DFT results

## (211) O7Sc2Ti2 surface (Fd-3m)
r2SCAN meta-GGA results
remark: perhaps lowered by a distortion
surface energy: 1.1 J/m²

## (101) HfMoV surface (Imma)
r2SCAN meta-GGA results
surface energy: 2.7 J/m²

## (100) CuNaS2 surface (Pnnm)
r2SCAN meta-GGA results
surface energy: 0.4 J/m²

## (001) Na2PdSe2 surface (Cmc2_1)
r²SCAN+rVV10 results
surface energy: 0.3 J/m²

## MgZrO3 (R-3), (20-25) surface
r2SCAN meta-GGA results
surface energy: 1.3 J/m²

## Sc2Se3 (Fddd), (013) surface
r²SCAN+rVV10 results
surface energy: 0.6 J/m²

## (103) AcGa3Ni surface (I4mm), nonmagnetic calculation
r2SCAN meta-GGA results
surface energy: 1.2 J/m²

## Ba2O(SO4) (I4/mcm), (112) surface
r2SCAN meta-GGA results
remark: perhaps lowered by a distortion
surface energy: 0.7 J/m²